compound, space group, theory, result
TlGaSeTe, "P-6m2, No. 187", r²SCAN+D3(BJ), lattice constant a 4.069 Å; lattice constant c 16.91 Å; density 6.584 g/cm³; mean distance to the nearest neighbour 2.665 Å; shortest distance from Ga to its first shell of neighbours 2.446 Å; longest distance from Ga to its first shell of neighbours 2.555 Å
ordered PbS0.2Te0.4Se0.4, "Imm2, No. 44", hybrid DFT (HSE06), lattice constant a 4.424 Å; lattice constant b 6.301 Å; lattice constant c 22.17 Å; density 7.961 g/cm³; mean distance to the nearest neighbour 3.065 Å; shortest distance from Pb to its first shell of neighbours 3.003 Å